DFT results

| Crystal | Symmetry | Case | Theory | Result |
|---|---|---|---|---|
| MgAg2SnSe4 | P-42m | -3% uniaxial strain along [001] | DFT (r2SCAN) | energy relative to the unstrained cell 1.951 meV/atom; uniaxial stress, positive in tension -0.740 GPa |
| PbTe2 | I4/mcm | +2.25% shear strain between [110] and [001] | SevenNet-0 (machine-learned potential) | energy relative to the unstrained cell 0.799 meV/atom; shear stress 0.348 GPa |
| Ga2AlP3 | I-4m2 | +3% biaxial strain in the (001) plane | DFT (r2SCAN) | energy relative to the unstrained cell 15.38 meV/atom; mean in-plane stress, positive in tension 4.002 GPa |
| ordered GeS0.2Se0.2Te0.6 | Cm | -2% biaxial strain in the (001) plane | DFT (PBEsol) | energy relative to the unstrained cell 4.704 meV/atom; mean in-plane stress, positive in tension -1.579 GPa |